With r2SCAN+D3(BJ), we obtain for BiSbSTe₂ [R3m] an average electron effective mass of 0.52 m0.
Calculations on Rb₂CaH₄ [I4/mmm] ((110)-plane biaxial strain: -1%) with r²SCAN yield an average electron effective mass of 0.78 m0.
With GFN1-xTB (tight binding), we obtain for WSSe [P3m1] (uniaxially strained by +1.5% along [112̄0]) an average electron effective mass of 0.56 m0.
With r²SCAN, we obtain for Ba₂HfPbO₆ [P4/mmm] an average electron effective mass of 0.21 m0.